Compound; Symmetry; Case; Functional; Remark; Result
Na2YAuCl6; Fm-3m; at 4 GPa; optB88-vdW; -; hole mass (harmonic mean over directions) 0.671 m_e
HfZr₂SiO₈; C222; -; DFT (PBE); doubtful; hole mass (harmonic mean over directions) 3.608 m_e
Bi₂ScSbSe₂Te₄; -; nanosheet, +3% equibiaxial in-plane strain; DFT (PBE); -; "hole mass (harmonic mean over directions) 0.987 m_e; energy relative to the unstrained cell 11.59 meV/atom; mean in-plane stress, positive in tension 1.871 N/m"
Na₂PtH₄; I4/mmm; -; DFT (PBEsol); doubtful; hole mass (harmonic mean over directions) 2.011 m_e
ZrSi₃O₈; C2/m; -; r2SCAN meta-GGA; -; hole mass (harmonic mean over directions) 1.583 m_e
ordered GeHf₀.₅Ti₀.₅O₃; P4/mmm; -; DFT (PBE); doubtful; hole mass (harmonic mean over directions) 1.636 m_e
CaCd₂As₂; P3̄m1; -; PBEsol+D3; -; hole mass (harmonic mean over directions) 0.090 m_e
CdHfMoO₆; P312; -; LDA+U; -; hole mass (harmonic mean over directions) 1.024 m_e